formula & system & method & remark & lower bound for the base-10 logarithm of the ratio of uptake rates on H-passivated Si versus SiO2 at 150 °C & lower bound for the base-10 logarithm of the ratio of uptake rates on H-passivated Si versus SiO2 at 250 °C & lower bound for the base-10 logarithm of the ratio of uptake rates on H-passivated Si versus SiO2 at 350 °C & upper limit of log10 selectivity (ratio of uptake rates) for H-terminated Si over SiO2 at 150 °C & upper limit of log10 selectivity (ratio of uptake rates) for H-terminated Si over SiO2 at 250 °C & upper limit of log10 selectivity (ratio of uptake rates) for H-terminated Si over SiO2 at 350 °C \\
\hline
hydrogen-terminated silicon (100) (2×1, one hydrogen per dimer atom) compared to amorphous SiO2 with 4.1 OH groups per square nanometer & initial uptake of RuO4 with no inhibitor, precursor gas at 10 Pa & transition-state theory on rev-vdW-DF2//r²SCAN+rVV10 (no better than guessing on published processes) & this method missed its lab check on sticking probabilities; first steps on ideal surfaces, not a film's selectivity; one patch of a glass that a learned potential made; the limits are for a further step that takes 1 s or no time; the slab has a lower form; this approach missed its lab check on selectivity; uptake on H-terminated Si may be too high & 12.2 & 10.7 & 9.6 & 24.7 & 23.1 & 21.9 \\